Simulation summary

According to r²SCAN, a 2D slab of SSeSn has an electron effective mass of 0.34 m0.
At the GGA-PBEsol level, CsTlTiH6 (P3m1) (remark: doubtful) shows an electron effective mass of 1.55 m0.
According to r2SCAN+D3(BJ), trigonal Se (P3121) ((0001) in-plane biaxial strain of +3%, no out-of-plane cell relaxation) has an electron effective mass of 0.27 m0.
According to LDA (VWN), PtS4Sn (C2/m) has an electron effective mass of 0.39 m0.
According to GFN1-xTB (tight binding), GeHfN8Si4 (I-4) (+0.5% [001] uniaxial strain) has an electron effective mass of 1.18 m0.
Experimentally, unstrained O3W (P21/c) has an electron mass of 0.9 m_e (298 K, approximate value). According to GGA-PBEsol, tetragonal O3W (P4/ncc) ((001) in-plane biaxial strain of +3.6%, no out-of-plane cell relaxation) (remark: doubtful) has an electron effective mass of 0.24 m0.
In the lab, unstrained CdF2 (Fm-3m) shows an electron mass of 0.4 m_e. According to GGA-PBEsol, CdF2 (P42/mnm) (+2.4% biaxial strain in the (001) plane, other dimensions held) has an electron effective mass of 0.43 m0.
According to r2SCAN+rVV10, GePbS2 (Pmc21) has an electron effective mass of 0.34 m0.
At the GGA-PBE level, CGeO8Si2 (P3) shows an electron effective mass of 0.82 m0.
At the LAK level, CdMg3Te4 (Cm) shows an electron effective mass of 0.20 m0.
According to PBEsol+D3(BJ), P4S5 (P21/m) (+5.4% shear strain between [100] and [010]) (remark: doubtful) has an electron effective mass of 0.84 m0.
According to GGA-PBE, Ge2N8SiSn3 (Pm) has an electron effective mass of 0.19 m0.